- Ru(0001) (clean surface), ordered monolayer of the phosphonic acid C11H26NO3P (R-PO(OH)2 → RPO3H* + ½ H2, R = 11-aminoundecyl), 3.97 molecules per nm², 1 per cell: rev-vdW-DF2 (remark: this kind of calculation missed its lab check; such changes were mostly too negative) change in work function on coating -3.49 eV
- diamond (C), $\mathrm{Al_{i}}$, charge +2, 1 unpaired electron, no free-carrier scattering: PBEsol (partly with r2SCAN force constants) + T-matrix and Boltzmann transport (remark: the same calculation in r2SCAN missed its lab check on dopants that give free carriers; leaves out scattering by the defect's spin or reorientation; from a small supercell, whose images affect the defect strongly) lattice thermal conductivity at 300 K (1e17 defects/cm³) 2290 W/(m K), lattice thermal conductivity at 300 K (1e18 defects/cm³) 2130 W/(m K), lattice thermal conductivity at 300 K (1e19 defects/cm³) 1390 W/(m K), lattice thermal conductivity at 300 K (1e20 defects/cm³) 559 W/(m K)